Computed values

## h-boron nitride, complex of a Be-for-B substitution and the H interstitial, at the measured lattice, charge 0, atom: Be with 3 N at 1.53 to 1.65 Å, part of the defect
PBEsol ΔSCF on r²SCAN geometries results
remark: such values missed their lab check, which had only other elements
Be 1s core-level binding energy shift relative to substitutional Be on the B site in charge state -1: 2.05 eV

## 4H-SiC (P63mc), Be on Si's site next to S on C's site, 4H polytype, charge 0, on the C site with 4 Si at 1.89 Å and the Si site with 4 C at 1.89 to 1.90 Å, atom: Be with 3 C at 1.83 to 1.84 Å and 1 S at 2.12 Å, part of the defect
r²SCAN ΔSCF results
remark: such values missed their lab check, which had only other elements
Be 1s core-level binding energy shift relative to substitutional Be on the Si site in charge state -2: 1.17 eV

## wurtzite gallium nitride, complex of a Be-for-Ga substitution and an In-for-Ga substitution, charge -1, atom: Be with 4 N at 1.78 to 1.85 Å, part of the defect
HSE06 ΔSCF on r²SCAN geometries results
remark: such values missed their lab check, which had only other elements
Be 1s core-level binding energy shift relative to substitutional Be on the Ga site in charge state -1: -0.08 eV